DFT results

B2H6 on clean Ni(111), coverage 1.20 × 10¹⁴ cm⁻², molecular state by r2SCAN+rVV10 (remark: at best metastable, as a reacted form is lower in r2SCAN+rVV10) => deformation energy of the substrate 0.08 eV, distortion energy of the adsorbate, E_dist,ads 1.38 eV, E_int between the deformed adsorbate and surface -2.53 eV, nonlocal dispersion contribution to the adsorption energy -0.31 eV
Pca21-phase ZrO2 doped with 6.25% Gd and 3.12% Ti (cation-site basis) and containing 1.56% compensating O vacancies (O-site basis), stress-free boundary conditions, one quasirandom Zr29Gd2TiO63 simulation cell, whole-cell polarization switching that swaps polar and spacer layers by LDA (remark: the same calculation in r2SCAN+rVV10 missed its lab check; real films switch at far lower fields) => ideal coercive field from the steepest point of the switching energy profile, forward 9.4 MV/cm, backward-switching intrinsic E_c, from the steepest gradient of the energy–polarization path 8.6 MV/cm
amorphous ternary oxide containing indium and gallium in a mole ratio of 2 to 1, O atom (bonded to 2 In and 1 Ga; to 3 In and 1 Ga without the defect; 1.78 Å from the defect) at interstitial H (charge +1; as a hydroxyl; nearest metals Ga at 2.5 Å, Ga at 2.6 Å, Ga at 2.6 Å, In at 2.8 Å and In at 2.9 Å) by LAK on r2SCAN geometries (remark: such values missed their lab check; a learned potential made the glass) => NQCC C_Q for ¹⁷O -2.29 MHz
amorphous SiO2 with 4.1 OH per 100 Å² of surface, HfCl4 adsorbed on a full inhibitor layer of methanesulfonic acid (bound by MeSO3H + OH* → CH3SO3* + H2O; 3.4 per nm²), in-plane cell area 1.45 nm², pressure of the gas 10 Pa by transition-state theory on optB88-vdW//r2SCAN+rVV10 (remark: not checked against measurements; one patch of a glass that a learned potential made; the slab has a lower form; with estimated vibrations) => log10(equilibrium coverage) of the molecularly adsorbed species at 250 °C, as a fraction of sites and with reactions neglected -2.8
gaseous NiI2, name: nickel diiodide by B2GP-PLYP-D3(BJ)//ωB97X-D3(BJ) (remark: not checked against measurements; the ion may have a lower form) => IP_ad (cation rearranges during geometry optimization) 9.02 eV
InGaZnO4 (R3m) with Zr on 6.25% of the Zn sites (7.7×10²⁰ cm⁻³), crystal with Ga and Zn in separate layers, periodic array of neutral dopants, at the undoped r2SCAN lattice, no spin-orbit coupling by r2SCAN (remark: not checked against measurements) => Fermi level relative to the conduction band minimum in the rigid-band model of the undoped host with the same number of electrons 1.415 eV, rigid-band DOS at E_F of the host at the same n-type carrier concentration 2.2e+21 per eV per cm³
dissociation of isolated AuCl⁻ to the Au⁻ + Cl limit by ωB97M-V//ωB97X-D3(BJ) (remark: not checked against measurements; unsure, as CCSD(T) disagrees) => fragmentation energy at 0 K 3.11 eV
gas-phase reaction RuCp2 + SiF(OSiH3)3 → RuCpF + Si(OSiH3)3(cyclo[CHCHCHCHCH]), second reactant: a molecular model of a fluoride; surface modeled: silica by transition-state theory with Eckart tunneling on PW6B95-D3(BJ)//ωB97X-D3(BJ) (remark: not checked against measurements; in ωB97M-V at 300 °C it's limited by the products' separation, so only an upper bound) => log₁₀ of the rate coefficient in cm³ molecule⁻¹ s⁻¹ at 100 °C in the high-pressure limit -59.9, log₁₀ of the rate coefficient in cm³ molecule⁻¹ s⁻¹ at 200 °C in the high-pressure limit -48.8, log₁₀ of the rate coefficient in cm³ molecule⁻¹ s⁻¹ at 300 °C in the high-pressure limit -41.5, log₁₀ of the rate coefficient in cm³ molecule⁻¹ s⁻¹ at 400 °C in the high-pressure limit -36.4
orthorhombic divanadium carbide, crystal structure from r2SCAN, cell edges a, c, b in order of increasing length by HSE06 + Boltzmann transport with a constant mean free path (remark: the same calculation in r2SCAN missed its lab check) => Hall carrier density at 295 K from the absolute value of the average Hall coefficient 1.01 ×10²² cm⁻³, Hall mobility per nm of mean free path at 295 K 2.73 cm2/V·s
monoclinic HfO2 in P21/c, C on O's site, charge +4, at a 3-fold site of O, C1 symmetry, local vibrational mode: the 2nd highest of 3, mainly a stretch of O-C by RPBE at r2SCAN's lattice (remark: its lab check passed, but had no case like this) => harmonic vibrational frequency 1152 cm-1
reaction Ru(tmm)(CO)3(g) + AlCl3(g) + 1/2 H2(g) → RuAl(s) + 2 C2H2(g) + 3 CO(g) + 3 HCl(g), tmm: trimethylenemethane by r2SCAN+rVV10//rev-vdW-DF2 (remark: this method missed its lab check, putting depositions too far uphill) => ΔE_el for the reaction 9.22 eV, Gibbs free energy of reaction at 200 °C and 1 bar partial pressure of each gas 4.84 eV, Gibbs free energy of reaction at 300 °C and 1 bar partial pressure of each gas 4.03 eV, Gibbs free energy of reaction at 400 °C and 1 bar partial pressure of each gas 3.22 eV
gaseous Mo(OH)2F2 by ωB97X-D3(BJ) => dipole moment 1.27 D
silicon carbide (SiC) in P63mc, No. 186, lattice Si atom given an initial recoil energy, single 67.5 eV recoil event, 4H structure, one of the nonequivalent lattice sites, 4-fold coordinated by C, 192-atom simulation cell, T = 0 K, initial velocity along [-0.2 -0.8 1 0.35] at 54° to a nearest-neighbor direction, aimed 0.7 Å wide of the Si atom 4.3 Å ahead by r2SCAN (remark: not checked against measurements) => stored energy of the relaxed damage 17.93 eV
InGaZnO4 quenched into the amorphous state at 270 K ps⁻¹, O atom (bonded to 1 In, 1 Ga and 1 Zn; 3.92 Å from the defect) at an O vacancy holding one H (charge -1; as H on metal; the missing O was bonded to 2 In and 1 Ga; nearest metals Zn at 1.7 Å, In at 2.0 Å, In at 2.5 Å, Zn at 3.0 Å and Ga at 3.5 Å) by HSE06 on r2SCAN geometries (remark: such values missed their lab check; a learned potential made the glass; it may ionize in a larger cell; metals trap two of the electrons, and in HSE06 such forms are almost never as stable as charge +1) => NQCC C_Q for ¹⁷O 4.35 MHz
the reaction Co(CO)3* → Co(CO)2* + CO* on Si-terminated CoSi2(111) by RPBE//rev-vdW-DF2 (remark: this method puts whole depositions too far uphill) => ΔE_rxn (species adsorbed separately) -1.00 eV
an isolated pair of neutral Sc and Mo atoms, lowest electronic state found, relative to the separate atoms by scalar-relativistic ωB97M-V (remark: not checked against measurements) => interaction energy at a separation of 0.25 Å 9244.5 eV, interaction energy at a separation of 0.3 Å 6140.9 eV, interaction energy at a separation of 0.35 Å 4182.5 eV, interaction energy at a separation of 0.4 Å 2893.9 eV, interaction energy at a separation of 0.45 Å 2074.8 eV, interaction energy at a separation of 0.5 Å 1528.7 eV
anatase TiO2 with 4 Sc for Ti and 4 Ta for Ti in 8 formula units, lowest arrangement found, stress-free, space group P2/c, the ideal anatase cell's axes a ≤ b, single domain at 0 K and fixed strain by LDA (remark: the same calculation in r2SCAN+rVV10 missed its lab check) => directionally averaged static relative permittivity ε_r 14.9, zero-frequency relative permittivity along a 15.6, static ε_r along b 15.6, static permittivity parallel to the c axis 13.6
diamond cubic silicon in Fd-3m, No. 227, complex formed by an interstitial F atom and an interstitial F atom, minimum-energy configuration at every charge state by HSE06 => P_min (q = 0), lowest principal value of the elastic dipole tensor P_ij (P > 0 for expansion) 1.2 eV, intermediate eigenvalue of the elastic dipole tensor in charge state 0 (positive for lattice expansion) 1.7 eV, largest principal value of the elastic dipole tensor in charge state 0 (positive for lattice expansion) 23.8 eV
polar tetragonal (P4mm) PbTiO3(001) slab between the (001) faces of two short-circuited iridium electrodes, 17 cation planes thick, ending in TiO2, fcc Ir strained to fit the film, abrupt single-domain model by LDA on r2SCAN+rVV10 geometries (remark: not checked against measurements; carriers spilled into the film in r2SCAN+rVV10, so barriers and fields reflect a pinned band edge, not the interface) => out-of-plane electric field in the film (negative when opposite to the polarization) -2.1 MV/cm
Bi-doped Ge (Fd-3m, 6.8×10²⁰ cm⁻³, 1.56 at.% substitutional Bi), neutral dopants in a periodic supercell, undoped r2SCAN lattice parameters, without SOC, CBM taken at L by HSE06 on r2SCAN geometries (remark: this method missed its lab check; the band edge that is followed isn't the host's outermost in this method) => calculated band gap change of the undoped host at the same electron concentration in a jellium background -0.028 eV
elementary step MoO(CH2CHCH2)* + * → MoO* + CH2CHCH2* on Mo(110) by r2SCAN+rVV10//rev-vdW-DF2 (remark: the same calculation in rev-vdW-DF2 missed its lab check; no saddle, as the path falls straight to the products) => E_a along the proposed path (from the adsorbed reactant) 1.26 eV
bare tetragonal SrTiO3(001), TiO2-ended, etch step *OH + *OH → *O + H2O(g) (H2O forming from OH and a neighbouring OH; once the site has reacted with 2 HBr), 1.21 nm² cell by r2SCAN+rVV10 => r(O-H) at the TS, bond formed 1.10 Å, O-H separation at the saddle point (bond broken in the reaction) 1.40 Å, O-Sr distance at the transition state, a bond that the reaction breaks, shorter of two 2.92 Å, O-Sr interatomic distance at the saddle point, longer of two bonds the reaction breaks 3.23 Å, O-Ti distance at the transition state, a bond that the reaction breaks, shorter of two 2.23 Å, O-Ti interatomic distance at the saddle point, longer of two bonds the reaction breaks 2.36 Å
Ge in place of one Ir atom 4.4 Å below the Al/Ir-terminated IrAl(110) surface by BEEF-vdW on rescaled rev-vdW-DF2 geometries (remark: the same calculation in rev-vdW-DF2 missed its lab check on pure metals) => substitutional formation energy E_form (Ge supplied by solid germanium, Ir removed to solid iridium) 3.36 eV
fluorinated hexagonal wurtzite (P6_3mc) ZnO(10-10) with 11.9 F/nm², reaction Zn* + F* + Si(CH3)3(OCH3)(g) → Zn(OCH3)* + SiF(CH3)3(g) at a top Zn atom (originally bonded to 4 F and 1 O), 1.34 nm² slab cell by ωB97M-V//r2SCAN+rVV10 (remark: not checked against measurements; the surface is metastable, as it has a lower form) => ΔE of ligand uptake -0.58 eV